{"compound": "BaS8", "space_group": "C2, #5", "method": "r²SCAN", "crystallographic density D_x [g/cm³]": 2.55, "formation energy with respect to competing phases [meV/atom]": 50, "atomization energy per atom [eV per atom]": 3.37}
{"compound": "Re2Mo10ThPbSe4S12", "space_group": "P-1, #2", "method": "r²SCAN", "crystallographic density D_x [g/cm³]": 7.11, "formation energy with respect to competing phases [meV/atom]": 19, "atomization energy per atom [eV per atom]": 5.08}
{"compound": "CaGe5P6Se18", "space_group": "Pc, #7", "method": "r2SCAN+rVV10", "crystallographic density D_x [g/cm³]": 4.45, "formation energy with respect to competing phases [meV/atom]": 51, "atomization energy per atom [eV per atom]": 3.38}
{"compound": "YB4", "space_group": "P4/mbm, #127", "method": "r²SCAN", "crystallographic density D_x [g/cm³]": 4.33, "formation energy with respect to competing phases [meV/atom]": -115, "atomization energy per atom [eV per atom]": 6.44, "Fermi-level density of states [per eV per atom]": 0.10, "expt.": "density 4.36 g/cm³ (tetragonal)"}
{"compound": "Co2Mg3CaH12", "space_group": "P-4m2, #115", "method": "r²SCAN", "crystallographic density D_x [g/cm³]": 2.94, "formation energy with respect to competing phases [meV/atom]": 46, "atomization energy per atom [eV per atom]": 2.79, "Fermi-level density of states [per eV per atom]": 0.12}
{"compound": "CuPd3Mg4GeSb3", "space_group": "R3m, #160", "method": "r2SCAN+rVV10", "crystallographic density D_x [g/cm³]": 6.45, "formation energy with respect to competing phases [meV/atom]": 22, "atomization energy per atom [eV per atom]": 3.62, "Fermi-level density of states [per eV per atom]": 0.38}
{"compound": "TaGe2", "space_group": "P6222, #180", "method": "GGA-PBEsol", "crystallographic density D_x [g/cm³]": 11.42, "formation energy with respect to competing phases [meV/atom]": -73, "Fermi-level density of states [per eV per atom]": 0.41, "expt.": "density 11.392 g/cm³ (CrSi2 type, X-ray density)"}
{"compound": "Bi3Rh3O11", "space_group": "Pn-3", "method": "GGA-PBEsol", "crystallographic density D_x [g/cm³]": 9.25, "formation energy with respect to competing phases [meV/atom]": -2, "Fermi-level density of states [per eV per atom]": 0.50}